Simulation summary

shorted FeCAP made of (111)-oriented Pca21 Hf0.5Zr0.5O2 and Ru(0001) electrodes, 6 cation planes thick, ordered alloy, hcp Ru strained to fit the film, abrupt single-domain model, polarization counted from cubic fluorite, with 1 O removed for each outermost cation at its top interface; r2SCAN+rVV10 (remark: not checked against measurements); up-minus-down polarization difference in n-type SBH, averaged over both electrodes: -0.19 eV; up-polarity energy with respect to down polarity: 0.23 J/m2; top-electrode voltage at which both polarization states are equally stable (to first order): -0.36 V
short-circuited TiN(111)/Hf0.5Zr0.5O2(001)/TiN(111) capacitor with a polar Pca2_1 film and Ti-terminated electrodes, 8 cation planes thick, ordered alloy, rock-salt TiN strained to fit the film, abrupt single-domain model, polarization counted from cubic fluorite, with 1/6 O added for each outermost cation at its top interface; LDA on r2SCAN+rVV10 geometries (remark: not checked against measurements; sensitive to spin); up-minus-down polarization difference in n-type SBH, averaged over both electrodes: 0.17 eV